Simulation summary

We ran PET-OMat-S (machine-learned potential) on the (010) surface of intermetallic Nb3Ru in Immm, no. 71 (film 9.0 angstroms in thickness) and found that its surface energy is 2.21 J/m². We ran mBEEF on the (110) surface of intermetallic MgHf2Ir3 in P4/mmm, no. 123 (film 8.9 angstroms in thickness) (remark: doubtful: it includes the strain energy of another functional's geometry) and found that its surface energy is 1.97 J/m². When the (100) surface of AuAsTe in C2/m, no. 12 (film 11.9 angstroms in thickness) is calculated with GGA-PBEsol, the surface energy is 0.28 J/m². When the (11-20) surface of intermetallic RuIrPd in P3m1, no. 156 (film 8.1 angstroms in thickness) is calculated with LDA (remark: doubtful: it includes the strain energy of another functional's geometry), the surface energy is 3.38 J/m². We ran GGA-PBEsol on the (100) surface of Ti5WGe2Si2 in Cmmm, no. 65 (film 3.5 angstroms in thickness) and found that its surface energy is 1.97 J/m². When the (11-20) surface of lithium niobium fluoride Li2NbF6 in P-31m, no. 162 (film 9.9 angstroms in thickness) is calculated with LDA (remark: doubtful: it includes the strain energy of another functional's geometry), the surface energy is 1.25 J/m². We ran LDA on the (10-10) surface of Ag5Cu4 in P31m (16.5 Å film) (remark: doubtful: it includes the strain energy of another functional's geometry) and found that its surface energy is 1.41 J/m². When the (11-20) surface of Zr4SnC2Sb in P-6m2, no. 187 (film 8.4 angstroms in thickness) is calculated with MS0 (remark: doubtful: it includes the strain energy of another functional's geometry), the surface energy is 1.83 J/m². We ran HSE06 on the (100) surface of HfAuAg in P4/nmm (8.6 Å film) (remark: doubtful: it includes the strain energy of another functional's geometry) and found that its surface energy is 1.59 J/m². We ran optB88-vdW on the (10-10) surface of Pb4Cd2Se5Te in P-3m1, no. 164 (film 3.7 angstroms in thickness) and found that its surface energy is 0.48 J/m². We ran GGA-PBEsol on the (10-10) surface of intermetallic Hf2Co3Al in P6_3/mmc, no. 194 (film 8.7 angstroms in thickness) and found that its surface energy is 2.71 J/m². When the (10-10) surface of intermetallic MgZrAl in P-62m, no. 189 (film 20.4 angstroms in thickness) is calculated with HSE06 (remark: doubtful: it includes the strain energy of another functional's geometry), the surface energy is 1.59 J/m². We ran MACE-MPA-0 (machine-learned potential) on the (110) surface of orthorhombic PtGe (film 6.2 angstroms in thickness) and found that its surface energy is 1.06 J/m². We ran HSE06 on the (11-20) surface of InGa3BP5 in R3m, no. 160 (film 3.8 angstroms in thickness) and found that its surface energy is 0.43 J/m². We ran HSEsol on the (11-20) surface of MgCN2 in P6_3/mmc, no. 194 (film 8.1 angstroms in thickness) (remark: doubtful: it includes the strain energy of another functional's geometry) and found that its surface energy is 0.82 J/m². We ran LDA on the (100) surface of Hg2SeTe in Pmn2_1, no. 31 (film 9.0 angstroms in thickness) (remark: doubtful: it includes the strain energy of another functional's geometry) and found that its surface energy is 0.28 J/m².